Simulation summary

According to transition-state theory on rev-vdW-DF2//r2SCAN+rVV10, the reaction Ru(tmm)(CO)3 → C7H5O3Ru* + H* (by C-H scission; Ru(tmm)(CO)3 = tricarbonyl(trimethylenemethane)ruthenium) at a full inhibitor layer of 1,3-diisopropylimidazol-2-ylidene (bound by IiPr → C9H15N2* + ½ H2; 1.9 per nm²) on bare Ru(0001) (1.57 nm² cell, gas at 10 Pa) (remark: not checked against measurements; assumes that the H is carried off; the inhibitors move aside, over an unknown barrier; with estimated vibrations) has a log10 of the site-normalised net rate (s⁻¹) at 150 °C, parallel reactions not considered of -8.4, a log10 of the site-normalised net rate (s⁻¹) at 250 °C, parallel reactions not considered of -7.0 and a log10 of the site-normalised net rate (s⁻¹) at 350 °C, parallel reactions not considered of -6.1.

At the transition-state theory on optB88-vdW//r2SCAN+rVV10 level, the reaction Hf(NMe2)4 → C8H23HfN4* + H* (by C-H scission; Hf(NMe2)4 = tetrakis(dimethylamido)hafnium) at a full inhibitor layer of aniline (bound by aniline → aniline*; 1.3 per nm²), less one molecule per cell, on bare iridium(111) (supercell area 1.59 nm², p_gas = 10 Pa) (remark: not checked against measurements; assumes that the H is carried off; with estimated vibrations) shows a log10 of the site-normalised net rate (s⁻¹) at 150 °C, parallel reactions not considered of 4.1, a log10 of the site-normalised net rate (s⁻¹) at 250 °C, parallel reactions not considered of 4.1 and a log10 of the site-normalised net rate (s⁻¹) at 350 °C, parallel reactions not considered of 4.0.

According to transition-state theory on rev-vdW-DF2//r2SCAN+rVV10, the reaction pyridine → C5H4N* + H* (by C-H scission, on the surface's metal atoms) on bare cubic TaN(100), distorted (1.54 nm² cell, gas at 10 Pa) (remark: this method missed its lab check on sticking probabilities; a structure isn't fully relaxed; assumes that the H is carried off; its electronic state is in doubt; the ideal slab's distortion is peculiar to this cell) has a log10 of the site-normalised net rate (s⁻¹) at 150 °C, parallel reactions not considered of -0.1, a log10 of the site-normalised net rate (s⁻¹) at 250 °C, parallel reactions not considered of 2.6, a log10 of the site-normalised net rate (s⁻¹) at 350 °C, parallel reactions not considered of 4.1 and a log10 of the site-normalised net rate (s⁻¹) at 450 °C, parallel reactions not considered of 4.3.

According to transition-state theory on HSE06-D3(BJ)//r2SCAN+rVV10, the reaction Si-H* + MoOCl4 → Si-Cl* + MoHOCl3 on Si(100)-(2×1) surface with one NH₂ and one H per dimer and all NH₂ groups aligned on one side of the row (supercell area 1.18 nm², p_gas = 10 Pa) (remark: r2SCAN+rVV10 missed its lab check on sticking probabilities; an electron probably moves on adsorption; its electronic state is in doubt; with estimated vibrations) has a log10 of the site-normalised net rate (s⁻¹) at 150 °C, parallel reactions not considered of 1.7, a log10 of the site-normalised net rate (s⁻¹) at 250 °C, parallel reactions not considered of 3.7, a log10 of the site-normalised net rate (s⁻¹) at 350 °C, parallel reactions not considered of 4.1 and a log10 of the site-normalised net rate (s⁻¹) at 450 °C, parallel reactions not considered of 4.0.

According to transition-state theory on rev-vdW-DF2//r2SCAN+rVV10, the reaction O-H* + MoO2(acac)2 → O-MoO(OH)(acac)2* (MoO2(acac)2 = bis(acetylacetonato)dioxomolybdenum) on hydroxylated m-ZrO₂(1̄11) with 4.5 bridging OH/nm² (supercell area 1.33 nm², p_gas = 10 Pa) (remark: this method missed its lab check on sticking probabilities; crowded by its periodic images; includes a rearrangement of the surface; other bonds change too; the product can fall back, so it assumes a further step that takes 1 s; with estimated vibrations) has a log10 of the site-normalised net rate (s⁻¹) at 150 °C, parallel reactions not considered of -1.9, a log10 of the site-normalised net rate (s⁻¹) at 250 °C, parallel reactions not considered of -2.2, a log10 of the site-normalised net rate (s⁻¹) at 350 °C, parallel reactions not considered of -4.7 and a log10 of the site-normalised net rate (s⁻¹) at 450 °C, parallel reactions not considered of -6.5.

At the transition-state theory on optB88-vdW//r2SCAN+rVV10 level, the reaction Hf(NMe2)4 → Hf(NMe2)3* + NMe2* (Hf(NMe2)4 = tetrakis(dimethylamido)hafnium) at a full inhibitor layer of isopropanol (bound by iPrOH → C3H7O* + ½ H2; 3.4 per nm²) on bare copper(111) (supercell area 1.48 nm², p_gas = 10 Pa) (remark: not checked against measurements; from a constrained structure, not a true saddle; the inhibitors move aside, over an unknown barrier; the product can fall back, so it assumes a further step that takes 1 s; with estimated vibrations) shows a log10 of the site-normalised net rate (s⁻¹) at 150 °C, parallel reactions not considered of -34.5, a log10 of the site-normalised net rate (s⁻¹) at 250 °C, parallel reactions not considered of -31.5 and a log10 of the site-normalised net rate (s⁻¹) at 350 °C, parallel reactions not considered of -29.4.

At the transition-state theory on ωB97M-V//r2SCAN+rVV10 level, the reaction [C8H18O3P]* + Mo(CO)6 → [C8H18O3P]Mo(CO)5* + CO at a full inhibitor layer of octylphosphonic acid (bound by OctPO3H2 + NH2* → PC8H18O3* + NH3; 4.3 per nm²) on amorphous Si3N4 with 4.3 NH2 and 4.3 NH per nm² (1.16 nm² cell, gas at 10 Pa) (remark: not checked against measurements; from a constrained structure, not a true saddle; its edge-sharing tetrahedra may be unusually reactive; one patch of a glass that a learned potential made; the final products' energy is unknown; the slab has a lower form; with estimated vibrations) shows a log10 of the site-normalised net rate (s⁻¹) at 150 °C, parallel reactions not considered of -46.2, a log10 of the site-normalised net rate (s⁻¹) at 250 °C, parallel reactions not considered of -37.4 and a log10 of the site-normalised net rate (s⁻¹) at 350 °C, parallel reactions not considered of -31.5.

At the transition-state theory on rev-vdW-DF2//r2SCAN+rVV10 level, the reaction [C6H4N3]* + Mo(CO)6 → [C6H4N3]Mo(CO)5* + CO at a full inhibitor layer of benzotriazole (bound by benzotriazole → C6H4N3* + ½ H2; 5.0 per nm²) on pristine TiN(100) (supercell area 1.78 nm², p_gas = 10 Pa) (remark: not checked against measurements; from a constrained structure, not a true saddle; the final products' energy is unknown; with estimated vibrations) shows a log10 of the site-normalised net rate (s⁻¹) at 150 °C, parallel reactions not considered of -78.2, a log10 of the site-normalised net rate (s⁻¹) at 250 °C, parallel reactions not considered of -63.6 and a log10 of the site-normalised net rate (s⁻¹) at 350 °C, parallel reactions not considered of -53.7.

At the transition-state theory on optB88-vdW//r2SCAN+rVV10 level, the reaction [O]* + Ru(tmm)(CO)3 → [O]Ru(tmm)(CO)2* + CO (Ru(tmm)(CO)3 = tricarbonyl(trimethylenemethane)ruthenium) at a full inhibitor layer of acetic acid (bound by AcOH → C2H3O* + O* + ½ H2; 3.9 per nm²), less one molecule per cell, on bare Mo(110) (1.54 nm² cell, gas at 10 Pa) (remark: not checked against measurements; from a constrained structure, not a true saddle; the product can fall back, so it assumes a further step that takes 1 s; the top may be a constrained point on the way into the layer; with estimated vibrations) shows a log10 of the site-normalised net rate (s⁻¹) at 150 °C, parallel reactions not considered of -2.3, a log10 of the site-normalised net rate (s⁻¹) at 250 °C, parallel reactions not considered of -4.7 and a log10 of the site-normalised net rate (s⁻¹) at 350 °C, parallel reactions not considered of -4.2.

At the transition-state theory on optB88-vdW//r2SCAN+rVV10 level, the reaction [C6H6N]* + Ru(tmm)(CO)3 → [C6H6N]Ru(tmm)(CO)2* + CO (Ru(tmm)(CO)3 = tricarbonyl(trimethylenemethane)ruthenium) at a full inhibitor layer of aniline (bound by aniline → C6H6N* + ½ H2; 3.0 per nm²), less one molecule per cell, on bare rhodium(111) (supercell area 0.99 nm², p_gas = 10 Pa) (remark: not checked against measurements; from a constrained structure, not a true saddle; its electronic state is in doubt; r2SCAN+rVV10's magnetism here may be an artefact; the product can fall back, so it assumes a further step that takes 1 s; with estimated vibrations) shows a log10 of the site-normalised net rate (s⁻¹) at 150 °C, parallel reactions not considered of 3.0, a log10 of the site-normalised net rate (s⁻¹) at 250 °C, parallel reactions not considered of 0.5 and a log10 of the site-normalised net rate (s⁻¹) at 350 °C, parallel reactions not considered of -0.5.

At the transition-state theory on optB88-vdW//r2SCAN+rVV10 level, the reaction Ru(tmm)(CO)3 → Ru(CO)3* + tmm* (Ru(tmm)(CO)3 = tricarbonyl(trimethylenemethane)ruthenium) on pristine NiAl(110) (supercell area 0.92 nm², p_gas = 10 Pa) (remark: r2SCAN+rVV10 missed its lab check on sticking probabilities; a higher saddle may lie on the way; the adsorbed molecule has a nearly broken bond; the product can fall back, so it assumes a further step that takes 1 s; the saddle covers only part of the step; the saddle may be that of another motion) shows a log10 of the site-normalised net rate (s⁻¹) at 150 °C, parallel reactions not considered of 4.2, a log10 of the site-normalised net rate (s⁻¹) at 250 °C, parallel reactions not considered of 3.4, a log10 of the site-normalised net rate (s⁻¹) at 350 °C, parallel reactions not considered of 0.8 and a log10 of the site-normalised net rate (s⁻¹) at 450 °C, parallel reactions not considered of -1.0.

According to transition-state theory on rev-vdW-DF2//r2SCAN+rVV10, the reaction O-H* + Hf(NMe2)4 → O-Hf(NMe2)3* + HNMe2 (Hf(NMe2)4 = tetrakis(dimethylamido)hafnium) at a full inhibitor layer of p-toluidine (bound by toluidine + OH* → C7H8N* + H2O; 4.2 per nm²) on OH-terminated amorphous HfO₂ (6.7 OH nm⁻²) (supercell area 1.19 nm², p_gas = 10 Pa) (remark: not checked against measurements; from a constrained structure, not a true saddle; one patch of a glass that a learned potential made; the final products' energy is unknown; with estimated vibrations) has a log10 of the site-normalised net rate (s⁻¹) at 150 °C, parallel reactions not considered of -71.6, a log10 of the site-normalised net rate (s⁻¹) at 250 °C, parallel reactions not considered of -58.9 and a log10 of the site-normalised net rate (s⁻¹) at 350 °C, parallel reactions not considered of -50.3.

At the transition-state theory on optB88-vdW//r2SCAN+rVV10 level, the reaction Hf(MeCp)2Me2 → C14H19Hf* + H* (by C-H scission; Hf(MeCp)2Me2 = dimethylbis(methylcyclopentadienyl)hafnium) at a full inhibitor layer of butanethiol (bound by BuSH → C4H9S* + ½ H2; 6.1 per nm²), less one molecule per cell, on bare tungsten(110) (supercell area 1.48 nm², p_gas = 10 Pa) (remark: not checked against measurements; a product has no bond to the surface, and might desorb; assumes that the H is carried off; the reference layer relaxed to a lower form; with estimated vibrations) shows a log10 of the site-normalised net rate (s⁻¹) at 150 °C, parallel reactions not considered of -18.1, a log10 of the site-normalised net rate (s⁻¹) at 250 °C, parallel reactions not considered of -15.3 and a log10 of the site-normalised net rate (s⁻¹) at 350 °C, parallel reactions not considered of -13.3.

At the transition-state theory on HSE06-D3(BJ)//r2SCAN+rVV10 level, the reaction [C6H5O]* + Ru(tmm)(CO)3 → [C6H5O]Ru(tmm)(CO)2* + CO (Ru(tmm)(CO)3 = tricarbonyl(trimethylenemethane)ruthenium) at a full inhibitor layer of phenol (bound by phenol + OH* → C6H5O* + H2O; 4.1 per nm²), less one molecule per cell, on OH-terminated amorphous SiO₂ (4.1 OH nm⁻²) (supercell area 1.45 nm², p_gas = 10 Pa) (remark: not checked against measurements; from a constrained structure, not a true saddle; one patch of a glass that a learned potential made; the slab has a lower form; with estimated vibrations) shows a log10 of the site-normalised net rate (s⁻¹) at 150 °C, parallel reactions not considered of -25.3, a log10 of the site-normalised net rate (s⁻¹) at 250 °C, parallel reactions not considered of -20.8 and a log10 of the site-normalised net rate (s⁻¹) at 350 °C, parallel reactions not considered of -17.7.

At the transition-state theory on r2SCAN+rVV10 level, the reaction C5H7O2* + H2O → Hacac + OH* at a full inhibitor layer of acetylacetone (enol) (bound by Hacac → C5H7O2* + ½ H2; 2.4 per nm²) on bare platinum(111) (supercell area 1.67 nm², p_gas = 10 Pa) (remark: this method missed its lab check on layers' densities and losses; a higher saddle may lie on the way; other bonds change too; the loss may only thin the layer) shows a log10 of the site-normalised net rate (s⁻¹) at 150 °C, parallel reactions not considered of -11.0, a log10 of the site-normalised net rate (s⁻¹) at 250 °C, parallel reactions not considered of -8.7, a log10 of the site-normalised net rate (s⁻¹) at 350 °C, parallel reactions not considered of -7.0 and a log10 of the site-normalised net rate (s⁻¹) at 450 °C, parallel reactions not considered of -5.9.

According to transition-state theory on ωB97M-V//r2SCAN+rVV10, the reaction O-[C8H11O2Si]* + MoO2Cl2 → O-MoOCl2(O[C8H11O2Si])* at a full inhibitor layer of trimethoxy(phenyl)silane (bound by SiPh(OMe)3 + H* → SiC8H11O2* + CH4O; 1.8 per nm²) on OH-terminated amorphous Al₂O₃ (7.2 OH nm⁻²) (supercell area 1.11 nm², p_gas = 10 Pa) (remark: not checked against measurements; a higher saddle may lie on the way; an unconfirmed saddle; one patch of a glass that a learned potential made; the product can fall back, so it assumes a further step that takes 1 s; the slab has a lower form; with estimated vibrations) has a log10 of the site-normalised net rate (s⁻¹) at 250 °C, parallel reactions not considered of -4.8, a log10 of the site-normalised net rate (s⁻¹) at 400 °C, parallel reactions not considered of -7.0 and a log10 of the site-normalised net rate (s⁻¹) at 550 °C, parallel reactions not considered of -8.3.

At the transition-state theory on HSE06-D3(BJ)//r2SCAN+rVV10 level, the reaction MoOCl3* + H2 → MoHCl3(OH)* on AlN(0001) with its topmost Al atoms 75% NH₂-capped and 25% NH₃-capped, following MoOCl₄ chemisorption via N-H* + MoOCl₄ → N-MoOCl₃* + HCl (supercell area 1.00 nm², p_gas = 10 Pa) (remark: not checked against measurements; the polar slab has an unscreened field; the precursor's own reaction is doubtful; the product can fall back, so it assumes a further step that takes 1 s; with estimated vibrations) shows a log10 of the site-normalised net rate (s⁻¹) at 150 °C, parallel reactions not considered of -20.8, a log10 of the site-normalised net rate (s⁻¹) at 250 °C, parallel reactions not considered of -16.2, a log10 of the site-normalised net rate (s⁻¹) at 350 °C, parallel reactions not considered of -13.8 and a log10 of the site-normalised net rate (s⁻¹) at 450 °C, parallel reactions not considered of -13.4.

At the transition-state theory on HSE06-D3(BJ)//r2SCAN+rVV10 level, the reaction O-H* + MoO2Cl2 → O-MoO2Cl* + HCl at a full inhibitor layer of acetic acid (bound by AcOH + OH* → C2H3O2* + H2O; 4.1 per nm²), less one molecule per cell, on amorphous MoO₃ with 4.1 × 10¹⁴ OH/cm² (model of Mo native oxide) (supercell area 1.46 nm², p_gas = 10 Pa) (remark: not checked against measurements; a structure isn't fully relaxed; from a constrained structure, not a true saddle; one patch of a glass that a learned potential made; the reference layer relaxed to a lower form; with estimated vibrations) shows a log10 of the site-normalised net rate (s⁻¹) at 250 °C, parallel reactions not considered of 2.5, a log10 of the site-normalised net rate (s⁻¹) at 400 °C, parallel reactions not considered of 1.7 and a log10 of the site-normalised net rate (s⁻¹) at 550 °C, parallel reactions not considered of 1.2.

According to transition-state theory on HSE06-D3(BJ)//r2SCAN+rVV10, the reaction MoO2Cl2 → MoO2Cl* + Cl* at a full inhibitor layer of (dimethylamino)trimethylsilane (bound by SiMe3(NMe2) + H* → SiC3H9* + C2H7N; 2.8 per nm²) on (0001)-oriented wurtzite ZnO with a hydroxyl-terminated surface carrying 5.6 bridged OH groups/nm² (supercell area 1.44 nm², p_gas = 10 Pa) (remark: not checked against measurements; a product has no bond to the surface, and might desorb; a surface atom is drawn up, over an unknown barrier; from a constrained structure, not a true saddle; the polar slab has an unscreened field; the product can fall back, so it assumes a further step that takes 1 s; the top may be a constrained point on the way into the layer; with estimated vibrations) has a log10 of the site-normalised net rate (s⁻¹) at 250 °C, parallel reactions not considered of -5.2, a log10 of the site-normalised net rate (s⁻¹) at 400 °C, parallel reactions not considered of -7.1 and a log10 of the site-normalised net rate (s⁻¹) at 550 °C, parallel reactions not considered of -8.3.

At the transition-state theory on HSE06-D3(BJ)//r2SCAN+rVV10 level, the reaction C4H9S* + H* → BuSH at a full inhibitor layer of butanethiol (bound by BuSH + OH* → C4H9S* + H2O; 5.8 per nm²) on hydroxylated hexagonal La2O3(0001), with 10.0 OH per nm² (1.20 nm² cell) (remark: r2SCAN+rVV10 missed its lab check on layers' densities and losses; the loss may only thin the layer; the slab has a lower form; the surface has many forms, and lower ones may exist) shows a log10 of the site-normalised net rate (s⁻¹) at 150 °C, parallel reactions not considered of -0.8, a log10 of the site-normalised net rate (s⁻¹) at 250 °C, parallel reactions not considered of 2.9, a log10 of the site-normalised net rate (s⁻¹) at 350 °C, parallel reactions not considered of 5.3 and a log10 of the site-normalised net rate (s⁻¹) at 450 °C, parallel reactions not considered of 6.9.

According to transition-state theory on optB88-vdW//r2SCAN+rVV10, the reaction Ru(tmm)(CO)3 → Ru(tmm)(CO)2* + CO* (Ru(tmm)(CO)3 = tricarbonyl(trimethylenemethane)ruthenium) on Co(0001) slab carrying a complete H adlayer in the fcc hollows (supercell area 0.84 nm², p_gas = 10 Pa) (remark: r2SCAN+rVV10 missed its lab check on sticking probabilities; a by-product's leaving isn't counted; a lower path may exist; another reaction may be faster; the product can fall back, so it assumes a further step that takes 1 s) has a log10 of the site-normalised net rate (s⁻¹) at 150 °C, parallel reactions not considered of -20.5, a log10 of the site-normalised net rate (s⁻¹) at 250 °C, parallel reactions not considered of -16.9, a log10 of the site-normalised net rate (s⁻¹) at 350 °C, parallel reactions not considered of -15.0 and a log10 of the site-normalised net rate (s⁻¹) at 450 °C, parallel reactions not considered of -14.2.